Calculated properties

When HfTa2CN2 (space group P3m1) is calculated with SevenNet-0 (machine-learned potential), the volume is 11 Å³/atom. We ran MACE-MPA-0 (machine-learned potential) on HgCdTe2 (space group P63mc) and found that its volume is 37 Å³/atom. When LaY3O6 (space group Cm) (uniaxial strain ε = +0.8% along [001]) is calculated with PBEsol, the volume is 14 Å³/atom. We ran PET-OMat-S (machine-learned potential) on Ba2ZrSnO6 (space group P4/mmm) and found that its volume is 15 Å³/atom.